Simulation summary

We ran DFT-PBEsol on CaBGeN (P4/nmm) and found that its lattice constant a is 3.746 Å, its lattice constant c is 7.880 Å, its density is 4.131 g/cm³ and its mean distance to the nearest neighbour is 1.857 Å.